Calculated properties

r2SCAN meta-GGA run on tetragonal CoCuLuP2(100) (I-4m2, No. 119), 7.5 Å thick film finished: electronic density of states near the Fermi level (within about 0.2 eV) = 0.475 states/eV per atom
PBEsol+D3 run on triclinic PbSnLi4I8 (P-1, No. 2) finished: electron effective mass m* = 0.27 m0
DFT (PBEsol) run on Co3ZnC (R-3m), Ga substituting for Zn, 1 in 7 finished: electronic density of states near the Fermi level (within about 0.4 eV) = 0.946 states/eV per atom, spin polarization near E_F = -24.16 %, cell spin magnetic moment = 6.169 μ_B, maximum spin magnetic moment on a single atom = 0.340 μ_B
PET-OMAD-S (machine-learned potential) run on Ca2ScPd3 (P4/mmm), (101) surface, 9.6 Å film finished: specific surface energy = 1.19 J/m²
MACE-MPA-0 (machine-learned potential) run on monoclinic Ga3InN2Sb2(010) (Cm, No. 8), 3.8 Å thick film finished: specific surface energy = 0.22 J/m²
r2SCAN meta-GGA run on tetragonal AlFe5V4(110) (P4/mmm, No. 123), 6.0 Å thick film (remark: doubtful) finished: E_vac − E_F = 4.67 eV
DFT (PBEsol) run on tetragonal AuIr2Ta2 (P4/mbm, No. 127), titanium-for-tantalum substitution (Ti_Ta), dopant: Ti, 12.5% finished: electronic density of states near the Fermi level (within about 0.4 eV) = 0.601 states/eV per atom
rVV10 run on monoclinic CoFCl (P2_1/m, No. 11) (remark: doubtful) finished: directional harmonic mean hole mass ⟨1/m_h*⟩⁻¹ = 8.272 m0
r2SCAN+D3(BJ) run on NaC (Immm), (010) surface, 16.2 Å film finished: electron affinity (EA) = 2.04 eV
HSE06 hybrid DFT run on CaYAgS3 (P21/m), (010) surface, 7.8 Å film finished: ionization energy = 5.79 eV
HSE06 hybrid DFT run on tetragonal Sn4CoMn(100) (I422, No. 97), 6.4 Å thick film finished: electronic density of states near the Fermi level (within about 0.2 eV) = 0.499 states/eV per atom, spin polarization near E_F = 13.91 %, maximum spin magnetic moment on a single atom = 3.976 μ_B
r2SCAN+rVV10 run on rhombohedral Ga4Ni3Sr3(11-20) (R3m, No. 160), 10.3 Å thick film finished: electronic density of states near the Fermi level (within about 0.2 eV) = 0.694 states/eV per atom
MACE-MPA-0 (machine-learned potential) run on orthorhombic AlCoO4 (Cmmm, No. 65) finished: bulk modulus = 149 GPa
WC run on α′-Ga2S3 (Cc, No. 9), tantalum-for-gallium substitution (Ta_Ga) (site 2 of 2), on 1 of 12 sublattice sites (remark: doubtful: it includes the strain energy of another functional's geometry) finished: substitution energy = 1.56 eV
r2SCAN meta-GGA run on tetragonal NiPtW(110) (I4mm, No. 107), 5.8 Å thick film finished: electronic density of states near the Fermi level (within about 0.2 eV) = 0.921 states/eV per atom
HSE06 hybrid DFT run on monoclinic AlInSe2(001) (C2/c, No. 15), 12.3 Å thick film finished: ionization energy = 5.33 eV
r2SCAN+SOC run on triclinic Ba2Se3(010) (P-1, No. 2), 14.7 Å thick film (remark: doubtful: it includes the strain energy of another functional's geometry) finished: specific surface energy = 0.46 J/m²
DFT (PBEsol) run on ErCu2In (Fm-3m), (110) surface, 9.2 Å film finished: E_vac − E_F = 3.31 eV
SevenNet-0 (machine-learned potential) run on Ba3Nb2CrO9 (P-3m1) finished: elastic stiffness coefficient c44 = 67.82 GPa, frequency of the highest optical mode at Γ in the computed cell = 560.1 cm^-1, Poisson's ratio (Hill) = 0.246, polycrystalline longitudinal sound velocity = 5.774 km/s, polycrystalline shear wave velocity = 3.352 km/s, θ_D from the mean sound velocity = 459.9 K
TASK run on CdGeP2 chalcopyrite finished: lowest photon energy hν with α ≥ 10 μm⁻¹ = 2.528 eV, reflectance at 589 nm = 31.50 %, real part of the complex refractive index at 589 nm = 3.555, imaginary part of the refractive index at 589 nm = 0.095, real part of the complex refractive index at 193 nm = 1.970, imaginary part of the refractive index at 193 nm = 2.447 [measured: refractive index = 3.15 (chalcopyrite, at 10600 nm)]
DFT (PBEsol) run on Zr2Pt3Si4 (Cmce) finished: electronic density of states near the Fermi level (within about 0.4 eV) = 0.347 states/eV per atom, G_H = 82.00 GPa, Hill-averaged Young's modulus = 216.2 GPa, Poisson's ratio (Hill) = 0.319, polycrystalline longitudinal sound velocity = 5.406 km/s, polycrystalline shear wave velocity = 2.789 km/s
TM run on hexagonal Al3Co2Ti3(10-10) (P-62m, No. 189), 11.6 Å thick film finished: electronic density of states near the Fermi level (within about 0.2 eV) = 0.802 states/eV per atom
r2SCAN meta-GGA run on tetragonal BiSr3S4(100) (I4/mmm, No. 139), 6.0 Å thick film finished: electronic density of states near the Fermi level (within about 0.2 eV) = 0.346 states/eV per atom
HISS run on rhombohedral Ga4BP4Sb (R3m, No. 160) finished: calculated electronic band gap = 0.00 eV